DFT results

At the harmonic transition-state theory on r2SCAN+rVV10//rev-vdW-DF2 level, the elementary step CH₂CC* + O* → CHCC* + OH* on Mo(321) (remark: the same calculation in rev-vdW-DF2 missed its lab check on barriers) shows a log10 of the forward rate constant in s⁻¹ at 200 °C, per site at unit coverages of -2.5, a log10 of the forward rate constant in s⁻¹ at 300 °C, per site at unit coverages of 0.2, a log10 of the forward rate constant in s⁻¹ at 400 °C, per site at unit coverages of 2.1 and a log10 of the site-normalized backward rate constant in s⁻¹ at unit coverages, 300 °C of 2.0.

According to harmonic transition-state theory on rev-vdW-DF2, the fragmentation SiI₃CH₃(a) → CH₃(a) + SiI₃(a) on (210)-oriented TiSi with silicon termination (axis convention b < c < a) (remark: this method missed its lab check on barriers; an adsorbate has partly split; only an estimate, as no saddle converged; further bonds break past the saddle) has a 200 °C forward rate constant, log10(k/s⁻¹) of 0.3, a 300 °C forward rate constant, log10(k/s⁻¹) of 2.6, a 400 °C forward rate constant, log10(k/s⁻¹) of 4.2 and a log10 of the site-normalized backward rate constant in s⁻¹ at unit coverages, 300 °C of 3.1.